{"compound": "K4BeAs2", "space_group": "R-3m, No. 166", "method": "r2SCAN+rVV10", "mean Bader charge (K) [e]": 0.75, "mean Bader charge (Be) [e]": 1.45, "mean Bader charge (As) [e]": -2.22}
{"compound": "AuBi", "space_group": "P63/mmc, No. 194", "method": "r2SCAN+rVV10", "mean Bader charge (Au) [e]": -0.53, "mean Bader charge (Bi) [e]": 0.53}
{"compound": "MnCoRhSb", "space_group": "F-43m", "method": "DFT (r2SCAN)", "mean Bader charge (Mn) [e]": 0.76, "mean Bader charge (Co) [e]": -0.03, "mean Bader charge (Rh) [e]": -0.88, "mean Bader charge (Sb) [e]": 0.15}
{"compound": "SrAu5In", "space_group": "I-4m2, No. 119", "method": "DFT (r2SCAN)", "mean Bader charge (Sr) [e]": 1.47, "mean Bader charge (Au) [e]": -0.46, "mean Bader charge (In) [e]": 0.83}
{"compound": "Ba2Mg3In5", "space_group": "Ibam, No. 72", "method": "DFT (r2SCAN)", "mean Bader charge (Ba) [e]": 1.21, "mean Bader charge (Mg) [e]": 1.29, "mean Bader charge (In) [e]": -1.26}
{"compound": "PtAuSb4", "space_group": "P21/c, No. 14", "method": "DFT (r2SCAN)", "mean Bader charge (Pt) [e]": -0.87, "mean Bader charge (Au) [e]": -0.67, "mean Bader charge (Sb) [e]": 0.39}
{"compound": "slawsonite (SrAl2Si2O8)", "method": "DFT (r2SCAN)", "mean Bader charge (Sr) [e]": 1.72, "mean Bader charge (Al) [e]": 2.58, "mean Bader charge (Si) [e]": 3.33, "mean Bader charge (O) [e]": -1.69}
{"compound": "Hf2TiNi2", "space_group": "Immm", "method": "DFT (r2SCAN)", "mean Bader charge (Hf) [e]": 1.26, "mean Bader charge (Ti) [e]": 0.87, "mean Bader charge (Ni) [e]": -1.69}
{"compound": "AgSnAsTe3", "space_group": "P21/m, No. 11", "method": "r2SCAN+rVV10", "mean Bader charge (Ag) [e]": 0.10, "mean Bader charge (Sn) [e]": 0.69, "mean Bader charge (As) [e]": 0.17, "mean Bader charge (Te) [e]": -0.32}
{"compound": "SrLa3Rh", "space_group": "P63/mmc, No. 194", "method": "DFT (r2SCAN)", "mean Bader charge (Sr) [e]": 0.90, "mean Bader charge (La) [e]": 0.32, "mean Bader charge (Rh) [e]": -1.87}
{"compound": "Li2Cr2O7·2H2O", "space_group": "Cc, No. 9", "method": "DFT (r2SCAN)", "mean Bader charge (Li) [e]": 0.91, "mean Bader charge (Cr) [e]": 2.19, "mean Bader charge (O) [e]": -0.97, "mean Bader charge (H) [e]": 0.63}
{"compound": "Y6PtAs2Se3", "space_group": "C2/m", "method": "DFT (r2SCAN)", "mean Bader charge (Y) [e]": 1.79, "mean Bader charge (Pt) [e]": -2.30, "mean Bader charge (As) [e]": -1.93, "mean Bader charge (Se) [e]": -1.52}